DFT results

When a zinc divacancy in InGaZnO₄ [P2/m] (Ga and Zn ordered in rows, charge -1, spin 1/2, about C1 symmetry, nucleus: In with 6 O at 2.08 to 2.27 Å, 4.67 Å from the atom with the most spin) is calculated with HSE, the e²Qq/h of ¹¹⁵In is 242 MHz, the ηQ is 0.87 and the atomic spin population (Voronoi partitioning) is 0.000 electrons.

When F on O's site next to N on O's site in bixbyite In2O3 [Ia-3] (charge +1, spin 1/2, about C1 symmetry, nucleus: In with 1 N at 2.11 Å, 4 O at 2.16 to 2.19 Å and 1 F at 2.28 Å, 2.11 Å from the atom with the most spin) is calculated with DD-PBE0 on HSE06 geometries, the e²Qq/h of ¹¹⁵In is -249 MHz and the atomic spin population (Voronoi partitioning) is -0.006 electrons.